formula; case; functional; remark; Zr-91 spin-dipolar hyperfine constant A_dip (A∥ = A_iso + 2A_dip) [MHz]
m-zirconium oxide; Mg atom occupying a Zr lattice site next to a vacant O site, charge +1, spin 1/2, on the O site with 3 Zr at a mean 2.09 Å, about C1 symmetry, nucleus: Zr with 7 O at 2.09 to 2.34 Å, 3.9 Å from the atom with the most spin; DD-PBE0 on HSE06 geometries; "this charge is never the stable one; the isotropic part lacks core polarization"; 0.09